A (112̄0) slab of Ag1 La1 O2 (space group #194) (5.8 Å slab) was studied in PBE+D3(BJ) (remark: doubtful: it includes the strain energy of another functional's geometry), where its surface energy per unit area equals 1.03 J/m². Within DFT (PBEsol), a neutral N interstitial in Ni (space group Fm-3m) (27-atom cell) is found to have an average DOS within approximately ±0.4 eV of the Fermi level of 1.462 states/eV per atom, a degree of spin polarisation around EF of -58.40 %, a total spin moment per cell of 13.56 μ_B and a maximum local spin moment of 0.652 μ_B. Within r2SCAN meta-GGA, the (11-20) surface of Cd2PI (space group R3m) (8.7 Å film) is found to have an electron affinity χ of 3.71 eV. A (112̄0) slab of L11 NiCu (7.5 Å slab) was studied in DFT (PBE), where its average DOS within approximately ±0.2 eV of the Fermi level equals 1.076 states/eV per atom, its degree of spin polarisation around EF equals -55.92 % and its maximum local spin moment equals 0.564 μ_B.